DFT results

hybrid DFT (HSE06) predicts that the (11-20) surface of In5Te2SeS2 (R-3m) (8.3 Å thin film) has an E_vac − EF of 4.3 eV.
r²SCAN+SOC predicts that the (001) surface of MgYRh (Pnma) (12.7 Å film) has an E_vac − EF of 3.1 eV.
r²SCAN+SOC gives the (11-20) surface of HfV3C4 (R-3m) (7.5 Å thin film) an E_vac − EF of 3.8 eV.
DFT-PBEsol gives Sc substituting for W in a sheet of WSe2 (25% Sc) an E_vac − EF of 5.3 eV.
DFT-PBEsol gives the (110) surface of BaSrMgIn (F-43m) (5.8 Å thin film) an E_vac − EF of 2.6 eV.
DFT-PBEsol gives the (001) surface of Rh5NiIn6 (P2/m) (20.5 Å film) an E_vac − EF of 4.7 eV.
DFT-PBEsol gives the (10-10) surface of Hf3RhPd2Al3 (P-62m) (18.6 Å film) an E_vac − EF of 4.0 eV.
HLE17 predicts that a (100)-oriented film of FePt2Ni (ca. 9 Å thick) has an E_vac − EF of 5.5 eV.
r²SCAN+rVV10+SOC predicts that the (11-20) surface of BaMgCu2 (P6_3/mmc) (9.0 Å thin film) has an E_vac − EF of 2.9 eV.
WC predicts that the (11-20) surface of YScCS (R3m) (8.9 Å thin film) (remark: doubtful) has an E_vac − EF of 2.9 eV.
optPBE-vdW predicts that the (110) surface of Y4RuPt3 (P4/mmm) (7.3 Å thin film) has an E_vac − EF of 3.7 eV.
hybrid DFT (HSE06) predicts that a (010)-oriented film of YPd6Zn5 (thickness ≈ 12 Å, indexed as {110} in the underlying tetragonal cell, Li substituted for the outermost Pd) has an E_vac − EF of 3.8 eV.
DFT (r2SCAN) predicts that the (100) surface of CaAg2GaS4 (I-42m) (6.8 Å thin film) has an E_vac − EF of 6.5 eV.
GAM predicts that the (10-10) surface of UAu2 (P6/mmm) (16.6 Å thin film) (remark: not the ground state; doubtful) has an E_vac − EF of 4.5 eV.
DFT-PBEsol gives the (101) surface of Y2ScGe2 (P4/mbm) (9.1 Å thin film) an E_vac − EF of 3.3 eV.
hybrid DFT (HSE06) predicts that the (110) surface of Au5AgZn4 (P4/mmm) (6.4 Å thin film) has an E_vac − EF of 4.7 eV.